1. RbHTe (P21/m): r2SCAN+D3(BJ)-ATM energy of formation -0.65 eV/atom
2. TiNbAl2 (P4/mmm, No. 123), 3 + 3 superlattice: GGA-PBEsol energy of formation -0.36 eV/atom
3. In2AlGaSe6 (R3m, No. 160), 1 + 1 superlattice: SevenNet-l3i5+D3(BJ) (machine-learned potential) energy of formation -0.59 eV/atom
4. ZrNi2SiGe (I4mm), 1 + 1 superlattice: r2SCAN-L (remark: doubtful: it includes the strain energy of another functional's geometry) energy of formation -0.64 eV/atom